{"compound": "CH2C(CH2)NH2 adsorbate on the aluminum-terminated (001) face of θ-CuAl2", "method": "rev-vdW-DF2", "remark": "this method missed its lab check", "formation energy (against CH4(g), NH3(g) and H2(g)) [eV]": 2.16}
{"compound": "IrF adsorbed on Ir(211)", "method": "RPBE//rev-vdW-DF2", "remark": "the same calculation in rev-vdW-DF2 missed its lab check", "formation energy (against Ir(s), HF(g) and H2(g)) [eV]": -0.16}